Calculated properties

amorphous gallium zinc oxide with an atomic Ga:Zn ratio of 1:1, Ga atom (with a share of the trapped electrons; neighbours O at 1.89, 1.89 and 1.90 Å; nearest metal Zn at 2.51 Å; 3.22 Å from the defect) at interstitial H (charge -1; as a hydroxyl; nearest metals Zn at 2.5 Å, Ga at 2.5 Å, Zn at 2.5 Å, Ga at 2.6 Å and Ga at 3.0 Å)
functional: r2SCAN
remark: such values missed their lab check; a learned potential made the glass; metals trap two of the electrons; includes a lasting rearrangement of the glass
quadrupole interaction constant C_Q of the ⁷¹Ga nucleus: -12.6 MHz
electric-field-gradient (EFG) asymmetry η: 0.48

amorphous indium gallium oxide with an atomic In:Ga ratio of 1:5, Ga atom (bonded to 4 O; 3.67 Å from the defect) at an O vacancy holding two H (charge 0; as two H on metals; the missing O was bonded to 3 Ga; nearest metals Ga at 1.9 Å, Ga at 1.9 Å, Ga at 2.1 Å, Ga at 3.1 Å and Ga at 3.6 Å)
functional: HSE06 on r2SCAN geometries
remark: such values missed their lab check; a learned potential made the glass
quadrupole interaction constant C_Q of the ⁷¹Ga nucleus: 12.0 MHz